Computed values

formula & symmetry & method & remark & enthalpy of formation [eV atom⁻¹] \\
\hline
manganese palladium platinum oxide MnPdPt2O6 & Cmmm & mBEEF & not the ground state; doubtful: it includes the strain energy of another functional's geometry & -1.00 \\
intermetallic ZrAl2Ga & P4/mmm & optB86b-vdW & - & -0.47 \\
intermetallic Pd2CuSn & P4/mmm & PET-OMat-S (machine-learned potential) & - & -0.38 \\
AlGeSb & R-3m & DFT-PBEsol & - & 0.06 \\
titanium nitride Ti3N4 & R-3m & DFT-r2SCAN & - & -1.49 \\
intermetallic Ta2NbPd6Al3 & Cmmm & DFT-r2SCAN & - & -0.61 \\
intermetallic Ca2CuNi2 & Immm & PET-OMat-S (machine-learned potential) & - & -0.17 \\
calcium gold aluminum silicide Ca3AuAl3Si2 & P-62m & OFR2 & - & -0.58 \\
Nb4RuMo3 & P4/mmm & PET-MAD-S 1.6 (machine-learned potential) & - & -0.18 \\
magnesium aluminum silicide Mg2AlSi & Amm2 & DFT-HSE06 & doubtful: it includes the strain energy of another functional's geometry & -0.01 \\
MgCd2S2Se & P1 & DFT-HSE06 & - & -0.92 \\
AsInO3 & Pna21 & MACE-MPA-0 (machine-learned potential) & - & -1.46 \\
intermetallic Ti2Ru & I4/mmm & r2SCAN+rVV10 & - & -0.56 \\
intermetallic Sc2AlIn & Fm-3m & BEEF-vdW & - & -0.38 \\
intermetallic HfNbZn6 & P4/mmm & DFT-HSE06 & - & -0.17 \\
intermetallic Mg6InSn & P4/mmm & TPSS & - & -0.12 \\
CaCuCN & P4/nmm & DFT-PBEsol & - & -0.35 \\
Pb4CdTeSe4 & I4/m & DFT-r2SCAN & - & -0.62 \\
lanthanum zinc silicide LaZnSi & P63/mmc & TM & - & -0.70 \\
Cs4Li4PoTe3 & I4mm & DFT-PBEsol & - & -1.05 \\
K2Ca2PAs & P4mm & DFT-PBEsol & - & -0.82 \\
intermetallic ZrAg5 & P4/mmm & PET-OMat-S (machine-learned potential) & - & -0.02 \\
Ag2SnSeSTe & Cc & DFT-r2SCAN & - & -0.25 \\
MgGeAs2 & Pna21 & r2SCAN-L & - & -0.33 \\
zirconium vanadium nitride Zr2VN3 & Amm2 & DFT-r2SCAN & - & -1.35 \\
Co2Ge2STe3 & R3m & optB88-vdW & doubtful: it includes the strain energy of another functional's geometry & -0.08 \\
cesium cadmium arsenide CsCdAs & C2/m & DFT-r2SCAN & - & -0.47 \\
intermetallic ScZn4Al & F-43m & SevenNet-0 (machine-learned potential) & - & -0.24 \\
SnCGeSi5 & Pmm2 & DFT-PBEsol & - & 0.27 \\
K2BiOF5 & I4mm & DFT-PBEsol & - & -2.13 \\
Mo2ReSSe5 & Cm & optB86b-vdW & doubtful: it includes the strain energy of another functional's geometry & -0.55 \\
potassium lead iridium hydride KPbIrH6 & F-43m & r2SCAN+rVV10 & - & -0.21 \\